Computed values

Cr3Si-type V3Ge, Re replacing vanadium, sublattice concentration 1/24 | rev-vdW-DF2 (remark: doubtful: it includes the strain energy of another functional's geometry) | substitution energy -0.20 eV
ScPdNi4 (F-43m, #216) | DFT-HSE06 | density of states within about 0.4 eV of the Fermi level 0.591 states/eV per atom
YAgZrS4 (Imma, #74) | PET-OMat-S (machine-learned potential) | shear modulus (Hill average) 22.90 GPa | Young's modulus (Hill average) 61.16 GPa | Poisson's ratio (Hill average) 0.335 | longitudinal speed of sound in a polycrystal 4.726 km/s | transverse speed of sound in a polycrystal 2.352 km/s | elastic Debye temperature 273.0 K
ordered Hg0.5Zn0.5S (Cm, #8) | DFT-PBEsol | hole mass (harmonic mean over directions) 0.179 m_e | shear modulus (Hill average) 23.62 GPa | Young's modulus (Hill average) 63.56 GPa | Poisson's ratio (Hill average) 0.346 | longitudinal speed of sound in a polycrystal 4.010 km/s
WRhPtNi (I-4m2) | DFT-r2SCAN | volume 13.7 Å³ per atom
Mg4Rh2PtAu (R-3m, #166) | MACE-MPA-0 (machine-learned potential) | lowest optical phonon at the zone centre (negative if imaginary) 72.94 cm⁻¹
Ag4Al5 (C2/m, #12), Pb replacing Ag (next to 5 Ag and 7 Al), sublattice concentration 1/12 | revTPSS | density of states within about 0.4 eV of the Fermi level 0.325 states/eV per atom
La2Rh2In (P4/mbm, #127), (100) slab, thickness t = 3.8 Å | optB88-vdW (remark: doubtful) | work function 2.62 eV
AgHgSI (P212121, #19), Br replacing I, sublattice concentration 1/8 | DFT-r2SCAN | substitution energy -0.23 eV
PtAgCu2 (I4/mmm) | WC (remark: doubtful: it includes the strain energy of another functional's geometry) | formation energy -0.03 eV per atom
Mo3Cu4Al4 (Cm, #8), neutral Al-on-Mo antisite defect (site 3 of 3), 33-atom host supercell | SG4 | density of states within about 0.4 eV of the Fermi level 0.576 states/eV per atom
CrFePd2Pt4 (P4/mmm, #123) | MS-PBEl | density of states within about 0.4 eV of the Fermi level 0.936 states/eV per atom | spin polarisation near the Fermi level 18.16 % | largest spin moment on one atom 3.497 μB
NiSbO2 (C2221), (010) surface, 8.4 Å film | DFT-HSE06 | calculated band gap 0.00 eV
Nb5Te4 (I4/m, #87), Sn replacing Nb (12-fold site), sublattice concentration 1/15 | r2SCAN-L (remark: doubtful: it includes the strain energy of another functional's geometry) | substitution energy 0.99 eV
La4YIn5 (P4/mmm, #123) | PET-OMat-S (machine-learned potential) (remark: without LO-TO splitting) | highest zone-center phonon frequency 131 cm⁻¹
TlTaF6 (R-3m, #166), (11-20) slab, thickness t = 7.8 Å | DFT-r2SCAN | ionization potential 9.09 eV
In2SnBi2 (C2/m), Mg substituting for In (2-fold site), 1 in 12 | DFT-PBEsol | substitution energy -0.15 eV
Co3Pd2Ni3 (R3m, #160), (11-20) slab, thickness t = 5.1 Å | r2SCAN+rVV10 | net magnetic moment 1.14 μB per atom
VCu2 (P6/mmm, #191) | WC | density of states within about 0.2 eV of the Fermi level 0.408 states/eV per atom | mean Fermi velocity 3.639 10⁵ m/s
Sc5In2GaN8 (Cm), P substituting for N (site 7 of 8), 1 in 32 | DFT-r2SCAN | lattice constant a 20.83 Å | lattice constant b 3.241 Å | lattice constant c 5.574 Å | mean distance from the doped site to its 6 nearest neighbours 2.443 Å | change in volume per atom 2.345 %
AgGaSn2 (P4/mmm, #123), Ge replacing Sn, 25% Ge-doped | DFT-r2SCAN | density of states within about 0.4 eV of the Fermi level 0.347 states/eV per atom
Sc3HfCo4 (Pmmm, #47), neutral Sc vacancy (8-fold site), 32-atom host supercell, chemical potentials taken from the elemental phases | DFT-r2SCAN | formation energy 4.48 eV
Ti8PbSi3N4 (R-3m, #166) | DFT-PBEsol (remark: doubtful: the cell and its end members may not have kept one structure) | energy of mixing from Ti2PbN and Ti2SiN in the R-3m structure 33.78 meV/atom
ordered Cd0.2Hg0.2Zn0.6Te (Cm, #8) | Stillinger-Weber (force field) | bulk modulus 48 GPa
L11 PtCu (R-3m, #166), Sn replacing Pt, 6.25% Sn-doped | DFT-r2SCAN | density of states within about 0.4 eV of the Fermi level 0.468 states/eV per atom
Ba4Sr8MgIn3 (I4mm, #107) | DFT-r2SCAN | density 3.514 g/cm³ | mean distance to the nearest neighbour 3.711 Å | lattice constant a 8.478 Å | lattice constant c 21.29 Å | mean distance from Mg to its 8 nearest neighbours 3.649 Å | mean distance from In to its 8 nearest neighbours 3.582 Å
In2Al2N3As (Pm, #6), neutral Al-on-In antisite defect (site 2 of 4), 32-atom host supercell, chemical potentials taken from the elemental phases | DFT-HSE06 (remark: doubtful: it includes the strain energy of another functional's geometry) | formation energy -2.07 eV
ScAg4 (I4/m, #87), (110) slab, thickness t = 13.8 Å | DFT-r2SCAN | work function 4.21 eV
TiPt6Sn (P4/mmm) | DFT-r2SCAN | lattice constant a 3.967 Å | lattice constant c 7.980 Å
W2MoGe2Si4 (I4mm, #107), (110) slab, thickness t = 6.9 Å | DFT-HSE06 (remark: doubtful: it includes the strain energy of another functional's geometry) | surface energy 2.39 J/m²
CoGa2 (P4/mmm, #123) | DFT (LDA) | density of states within about 0.4 eV of the Fermi level 0.526 states/eV per atom
RbCuC2 (P4/mmm), (110) surface, 9.5 Å film | DFT-HSE06 | surface energy 0.14 J/m²